Formula & Space group & System & Functional & Remark & Result & observed \\
\hline
GaFe3O6 & R3 & - & r2SCAN+rVV10 & doubtful: it includes the strain energy of another functional's geometry & formation enthalpy -1.82 eV atom⁻¹ & - \\
SnSiO4 & P63 & -3% biaxial strain in the (0001) plane, other dimensions held & DFT (PBE) & - & E(ε) − E(0) 7.530 meV atom⁻¹; mean biaxial stress (tension positive) -1.998 GPa & - \\
NbW2ReS8 & Pmm2 & - & r2SCAN+D3(BJ) & - & longest center-to-vertex distance in the W coordination polyhedron 2.416 Å & - \\
orthorhombic BaPbTi$_{2}$O$_{6}$ & Amm2, no. 38 & +1.5% biaxial strain in the (001) plane & DFT (PBE) & - & m$_{e}$* 0.90 mₑ & - \\
tetragonal AgFeTaO$_{4}$ & P4$_{3}$22, no. 95 & - & DFT (r2SCAN) & - & net magnetization 0.00 μB per atom & - \\
rhombohedral Ga$_{3}$Al$_{4}$P$_{7}$ & R3m, no. 160 & R3m order with 29% unlike pairs & revPBE+D3(BJ) & doubtful: it includes the strain energy of another functional's geometry & energy difference ΔE with respect to the R3m arrangement having 43% dissimilar-atom pairs -0.578 meV atom⁻¹ & - \\
β-PbF$_{2}$ & - & at 2.5 GPa & PBE+D3(BJ) & - & computed energy band gap 4.41 eV & PbF2 (CaF2 type, Fm-3m) at ambient pressure: band gap = 5.0 eV (approximate) \\
orthorhombic Cs$_{2}$PbZnBr$_{6}$ & Pmm2, no. 25 & - & DFT (r2SCAN) & - & m$_{e}$* 0.30 mₑ & - \\
orthorhombic ordered Sn$_{0.5625}$Si$_{0.4375}$ & Cmm2, no. 35 & +0.8% biaxial strain in the (001) plane & DFT (PBEsol) & - & longest center-to-vertex distance in the Sn coordination polyhedron 2.781 Å; out-of-plane strain ε$_{⊥}$ for the (001) orientation -0.749 % & - \\
monoclinic TiSi$_{2}$O$_{6}$ & C2, no. 5 & on the lattice of Si2GeO6 & rev-vdW-DF2 & - & computed energy band gap 4.28 eV & - \\
Ti2NbVO8 & Pmmm & - & DFT (PBE) & - & electronic density of states near the Fermi level (within about 0.4 eV) 0.405 states/eV per atom; electron spin polarization in an energy window around E$_{F}$ 64.10 %; maximum site-projected spin moment 1.277 μ_B & - \\
monoclinic VCuCl$_{2}$F & C2/m, no. 12 & - & DFT (r2SCAN) & - & lattice parameter a 8.002 Å; b lattice parameter 6.834 Å; cell parameter along the c axis 6.739 Å; calculated density 3.814 g/cm^3; mean nearest-neighbor separation 2.243 Å; lattice parameter β (conventional cell) 105.0 ° & - \\
monoclinic Hf$_{2}$TiNiSi$_{4}$ & Pm, no. 6 & +1.8% shear strain between [100] and [010] & DFT (r2SCAN) & - & mean nearest-neighbor separation 2.425 Å; shortest center-to-vertex distance in the Ni coordination polyhedron 2.233 Å; longest center-to-vertex distance in the Ni coordination polyhedron 2.283 Å & - \\
wurtzite CdTe & P6$_{3}$mc, no. 186 & - & DFT (LDA) & - & Voigt–Reuss–Hill shear modulus 14.79 GPa; Young's modulus E in the Hill approximation 39.99 GPa; elastic stiffness constant C$_{11}$ 65.65 GPa; elastic stiffness constant C$_{12}$ 37.22 GPa; elastic stiffness constant C$_{13}$ 30.56 GPa & CdTe (F-43m): shear modulus = 14 GPa (polycrystal, 298 K), Young's modulus = 35.9 GPa (ceramic, 298 K, hot pressed) \\
In2GaAlN4 & P3m1 & +0.5% biaxial strain in the (0001) plane & HSE06@PBE & - & computed energy band gap 1.52 eV & - \\
tetragonal HfWSi$_{2}$ & P4/mmm, no. 123 & - & DFT (r2SCAN) & - & electronic density of states near the Fermi level (within about 0.2 eV) 0.556 states/eV per atom; average v$_{F}$ 4.308 10⁵ m/s & - \\
monoclinic PtVGeSi & Pm, no. 6 & +3% biaxial strain in the (001) plane & DFT (PBEsol) & - & electronic density of states near the Fermi level (within about 0.2 eV) 0.671 states/eV per atom; E(ε) − E(0) 18.68 meV atom⁻¹; mean biaxial stress (tension positive) 6.387 GPa & - \\
GaVS4 & Cmcm & +1.6% biaxial strain in the (001) plane & DFT (PBEsol) & - & volume per atom 20.7 Å³ per atom & - \\
trigonal ordered W$_{0.5}$Mo$_{0.5}$N & P-3m1, no. 164 & +1.5% shear strain between [0001] and [1-100] & DFT (PBE) & - & electronic density of states near the Fermi level (within about 0.2 eV) 0.450 states/eV per atom; average v$_{F}$ 7.179 10⁵ m/s; E(ε) − E(0) 1.923 meV atom⁻¹; shear stress 4.057 GPa & - \\
rhombohedral ordered Si$_{0.5}$Ge$_{0.125}$Sn$_{0.375}$ & R3m, no. 160 & - & PET-MAD-S 1.6 (machine-learned potential) & - & Voigt–Reuss–Hill shear modulus 31.01 GPa; Young's modulus E in the Hill approximation 79.42 GPa; elastic stiffness constant C$_{11}$ 100.5 GPa; elastic stiffness constant C$_{12}$ 38.33 GPa; elastic stiffness constant C$_{13}$ 35.56 GPa; elastic stiffness constant C$_{33}$ 124.7 GPa & - \\
orthorhombic PbSnSTe & Pmm2, no. 25 & - & DFT (PBEsol) & without LO-TO splitting & maximum zone-center phonon frequency (no LO-TO splitting) 148 cm-1 & - \\
rhombohedral BiPCr$_{2}$O$_{6}$ & R3, no. 146 & - & PET-OMat-S (machine-learned potential) & not the ground state; without LO-TO splitting & maximum zone-center phonon frequency (no LO-TO splitting) 796 cm-1 & - \\
trigonal ordered In$_{0.5}$Ga$_{0.5}$Se & P-3m1, no. 164 & - & PBE+D3(BJ) & - & lattice parameter a 3.894 Å; cell parameter along the c axis 16.41 Å; calculated density 5.279 g/cm^3; mean nearest-neighbor separation 2.572 Å & - \\
tetragonal ordered HgS$_{0.8}$Te$_{0.2}$ & I-4m2, no. 119 & +2% biaxial strain in the (100) plane & DFT (PBEsol) & - & E(ε) − E(0) 5.341 meV atom⁻¹; mean biaxial stress (tension positive) 1.607 GPa & - \\
wurtzite InN & P6$_{3}$mc, no. 186 & +0.8% uniaxial strain along [0001] & WC & - & E(ε) − E(0) 0.462 meV atom⁻¹; stress along the uniaxial loading direction (positive for tension) 1.187 GPa & - \\
hexagonal TaTi$_{4}$N$_{5}$ & P-6m2, no. 187 & - & PET-OMat-S (machine-learned potential) & - & lowest zone-centre optic mode frequency (negative when imaginary) 89.79 cm-1 & - \\
Y4Fe9Ge2Si3 & R-3m & - & DFT (PBE) & - & net magnetization 0.23 μB per atom & - \\
AlBN2 & R3m & +0.5% uniaxial strain along [0001] & DFT (PBEsol) & - & E(ε) − E(0) 0.380 meV atom⁻¹; stress along the uniaxial loading direction (positive for tension) 3.178 GPa & - \\
rhombohedral ordered AlSb$_{0.5}$P$_{0.5}$ & R3m, no. 160 & Pm order with 50% unlike pairs & DFT (PBE) & doubtful: it includes the strain energy of another functional's geometry & relative energy vs. R3m ordering -0.015 meV atom⁻¹ & - \\
NaCuH2Se2 & C2 & - & HSE03 & - & computed energy band gap 2.92 eV & - \\
YAl3O6 & R3 & -1.2% uniaxial strain along [0001] & TPSS & - & computed E$_{g}$^dir 5.266 eV & - \\
WZ GaAs & - & - & hybrid DFT (HSE06) & - & computed E$_{g}$^dir 0.778 eV & GaAs (sphalerite, F-43m): band gap = 1.43 eV (at Γ) \\